Simulation summary

cubic lutetium mercury sulfide Lu$_{2}$HgS$_{4}$ (Fd-3m) by GGA-PBEsol (remark: doubtful) -> calculated band gap 0.2 eV
Al2GaInO6 (R3) by PBE0@PBE -> calculated widest gap near the Fermi level 5.656 eV, calculated gap between filled and empty levels 5.656 eV
CuAu-ordered Ga2SbAs (P-4m2), In substituting for Ga, 1 in 16 by PBEsol+D3(BJ) (remark: doubtful: it includes the strain energy of another functional's geometry) -> substitution energy 0.3 eV
WRuO4 (Cmmm), (010) surface, 3.4 Å film by GGA-PBEsol -> density of states within about 0.2 eV of the Fermi level 1.083 states/eV per atom
trigonal Zn$_{6}$S$_{4}$SeTe (P3m1), neutral antisite Te on the S sublattice (site 4 of 4), 36-atom simulation cell by GGA-PBEsol -> calculated widest gap near the Fermi level 0.340 eV, calculated gap between filled and empty levels 0.340 eV
(001)-oriented monoclinic Ni-Au compound NiAu surface (C2/m), slab thickness = 8.6 Å by GGA-PBEsol -> magnetic moment 0.2 μB per atom
triclinic SnSi$_{2}$GeO$_{8}$ (P1) by r²SCAN -> electron effective mass 0.61 electron masses
hexagonal indium(II) telluride (P6$_{3}$/mmc), atomically thin sheet, number of layers: 1 by DFT-LDA (remark: doubtful: it includes the strain energy of another functional's geometry) -> formation energy -0.2 eV per atom